{"formula": "amorphous InGaZnO4 cooled from the melt at 270 K/ps", "case": "O atom (bonded to 3 In and 1 Ga; 3.01 Å from the defect) at an O vacancy holding two H (charge +2; as one H on metal and a hydroxyl; the missing O was bonded to 1 In, 1 Ga and 2 Zn; nearest metals Ga at 1.8 Å, In at 2.1 Å, Zn at 2.4 Å, Zn at 2.5 Å and In at 3.5 Å)", "xc": "LAK on r²SCAN geometries", "remark": "such values missed their lab check; a learned potential made the glass", "electric quadrupole coupling constant C_Q of the O-17 nucleus [MHz]": 2.77}
{"formula": "amorphous In-Ga-Zn oxide (In:Ga:Zn = 1:1:2)", "case": "O atom (bonded to 1 In, 1 Ga and 2 Zn at 1.95 to 2.27 Å), defect-free, quenched sample 1", "xc": "r²SCAN with semicore states", "remark": "such values missed their lab check; a learned potential made the glass", "electric quadrupole coupling constant C_Q of the O-17 nucleus [MHz]": 2.43}
{"formula": "In-Ga-Zn oxide (amorphous, 4:1:1 metal atomic ratio)", "case": "O atom (bonded to 2 In and 2 Zn; 3.71 Å from the defect) at interstitial H (charge -1; as a hydroxyl; nearest metals In at 2.3 Å, Zn at 2.4 Å, In at 2.5 Å, Zn at 2.5 Å and In at 2.7 Å)", "xc": "DFT-r2SCAN", "remark": "such values missed their lab check; a learned potential made the glass; it may ionize in a larger cell; metals trap two of the electrons, and in HSE06 such forms are almost never as stable as charge +1; the sign means little, as η is near 1", "electric quadrupole coupling constant C_Q of the O-17 nucleus [MHz]": 1.65, "asymmetry parameter η of the electric field gradient tensor": 0.99}
{"formula": "amorphous In-Ga oxide (In:Ga = 1:5)", "case": "O atom (bonded to 3 Ga at 1.83 to 1.90 Å), defect-free, quenched sample 2", "xc": "LAK on r²SCAN geometries", "remark": "such values missed their lab check; a learned potential made the glass", "electric quadrupole coupling constant C_Q of the O-17 nucleus [MHz]": 5.29}
{"formula": "amorphous In-Zn-O with In:Zn = 1:5", "case": "O atom (bonded to 1 In and 3 Zn; to 2 In and 3 Zn without the defect; 3.09 Å from the defect) at an O vacancy (charge 0; the missing O was bonded to 3 In; nearest metals In at 1.8 Å, In at 1.9 Å, In at 2.3 Å, Zn at 3.1 Å and Zn at 3.2 Å)", "xc": "DFT-r2SCAN", "remark": "such values missed their lab check; a learned potential made the glass", "electric quadrupole coupling constant C_Q of the O-17 nucleus [MHz]": 3.93, "asymmetry parameter η of the electric field gradient tensor": 0.86}
{"formula": "amorphous In-Ga-Zn oxide (In:Ga:Zn = 3:1:1)", "case": "O atom (bonded to 1 In and 2 Zn at 1.91 to 2.10 Å), defect-free, quenched sample 3", "xc": "DFT-r2SCAN", "remark": "such values missed their lab check; a learned potential made the glass", "electric quadrupole coupling constant C_Q of the O-17 nucleus [MHz]": 4.94, "asymmetry parameter η of the electric field gradient tensor": 0.45}
{"formula": "In-Ga-Zn oxide (amorphous, 2:2:1 metal atomic ratio)", "case": "O atom (bonded to 3 In and 1 Ga; to 2 In and 1 Ga without the defect; 3.30 Å from the defect) at interstitial H (charge -1; as H on metal; nearest metals In at 1.8 Å, In at 2.0 Å, Ga at 2.8 Å, In at 3.1 Å and Zn at 3.2 Å)", "xc": "HSE06 on r²SCAN geometries", "remark": "such values missed their lab check; a learned potential made the glass; usually not the lowest form at this charge", "electric quadrupole coupling constant C_Q of the O-17 nucleus [MHz]": -4.07}
{"formula": "In-Ga-Zn oxide (amorphous, 10:1:1 metal atomic ratio)", "case": "O atom (bonded to 2 In and 2 Ga; 3.97 Å from the defect) at interstitial H (charge -1; as H on metal; nearest metals In at 1.9 Å, In at 2.2 Å, In at 2.6 Å, In at 3.2 Å and In at 3.3 Å)", "xc": "LAK on r²SCAN geometries", "remark": "such values missed their lab check; a learned potential made the glass; usually not the lowest form at this charge", "electric quadrupole coupling constant C_Q of the O-17 nucleus [MHz]": 1.67}
{"formula": "In-Ga-Zn oxide (amorphous, 3:1:2 metal atomic ratio)", "case": "O atom (bonded to 1 In and 3 Zn; to 2 In and 2 Zn without the defect; 3.75 Å from the defect) at interstitial H (charge +1; as a hydroxyl; nearest metals Zn at 2.2 Å, Ga at 2.5 Å, Ga at 2.8 Å, Zn at 2.8 Å and In at 3.0 Å)", "xc": "LAK on r²SCAN geometries", "remark": "such values missed their lab check; a learned potential made the glass", "electric quadrupole coupling constant C_Q of the O-17 nucleus [MHz]": 1.84}
{"formula": "In-Ga-Zn oxide (amorphous, 4:2:3 metal atomic ratio)", "case": "O atom (bonded to 3 In and 1 Ga; 3.02 Å from the defect) at interstitial H (charge -1; as a hydroxyl; nearest metals Zn at 2.5 Å, In at 2.5 Å, In at 2.5 Å, In at 2.7 Å and Zn at 2.9 Å)", "xc": "DFT-r2SCAN", "remark": "such values missed their lab check; a learned potential made the glass; it may ionize in a larger cell; metals trap two of the electrons, and in HSE06 such forms are almost never as stable as charge +1", "electric quadrupole coupling constant C_Q of the O-17 nucleus [MHz]": 2.16, "asymmetry parameter η of the electric field gradient tensor": 0.56}
{"formula": "amorphous In-Zn-O with In:Zn = 2:1", "case": "O atom (bonded to 3 In and 1 Zn; 3.28 Å from the defect) at an O vacancy (charge 0; the missing O was bonded to 3 In and 1 Zn; nearest metals In at 1.7 Å, Zn at 1.8 Å, In at 2.2 Å, In at 3.0 Å and In at 3.3 Å)", "xc": "HSE06 on r²SCAN geometries", "remark": "such values missed their lab check; a learned potential made the glass; it may ionize in a larger cell", "electric quadrupole coupling constant C_Q of the O-17 nucleus [MHz]": -2.88}
{"formula": "amorphous Ga-Zn-O with Ga:Zn = 1:5", "case": "O atom (bonded to 4 Zn; 3.54 Å from the defect) at interstitial H (charge -1; as H on metal; nearest metals Zn at 1.6 Å, Zn at 1.7 Å, Zn at 3.2 Å, Zn at 3.2 Å and Zn at 3.2 Å)", "xc": "HSE06 on r²SCAN geometries", "remark": "such values missed their lab check; a learned potential made the glass; usually not the lowest form at this charge; the sign means little, as η is near 1", "electric quadrupole coupling constant C_Q of the O-17 nucleus [MHz]": 2.34}
{"formula": "amorphous Ga2O3", "case": "O atom (bonded to 3 Ga at 1.87 to 2.15 Å), defect-free, quenched sample 2", "xc": "LAK on r²SCAN geometries", "remark": "such values missed their lab check; a learned potential made the glass", "electric quadrupole coupling constant C_Q of the O-17 nucleus [MHz]": 4.72}
{"formula": "In-Ga-Zn oxide (amorphous, 2:3:1 metal atomic ratio)", "case": "O atom (bonded to 2 In, 1 Ga and 1 Zn; 3.88 Å from the defect) at interstitial H (charge -1; as a hydroxyl; nearest metals Ga at 2.5 Å, Ga at 2.7 Å, In at 2.8 Å, In at 3.0 Å and Ga at 3.2 Å)", "xc": "LAK on r²SCAN geometries", "remark": "such values missed their lab check; a learned potential made the glass; it may ionize in a larger cell; metals trap two of the electrons, and in HSE06 such forms are almost never as stable as charge +1", "electric quadrupole coupling constant C_Q of the O-17 nucleus [MHz]": -2.90}
{"formula": "In-Ga-Zn oxide (amorphous, 1:3:6 metal atomic ratio)", "case": "O atom (bonded to 1 In, 1 Ga and 2 Zn at 1.91 to 2.20 Å), quenched structure 1, no defects", "xc": "LAK on r²SCAN geometries", "remark": "such values missed their lab check; a learned potential made the glass", "electric quadrupole coupling constant C_Q of the O-17 nucleus [MHz]": 1.71}
{"formula": "amorphous In-Ga-Zn oxide (In:Ga:Zn = 5:1:3)", "case": "O atom (bonded to 2 In and 1 Zn; to 2 In and 2 Zn without the defect; 3.71 Å from the defect) at interstitial H (charge -1; as a hydroxyl; nearest metals In at 2.5 Å, In at 2.6 Å, In at 2.6 Å, In at 2.7 Å and Zn at 3.4 Å)", "xc": "LAK on r²SCAN geometries", "remark": "such values missed their lab check; a learned potential made the glass; it may ionize in a larger cell; metals trap two of the electrons, and in HSE06 such forms are almost never as stable as charge +1; includes a lasting rearrangement of the glass", "electric quadrupole coupling constant C_Q of the O-17 nucleus [MHz]": 3.30}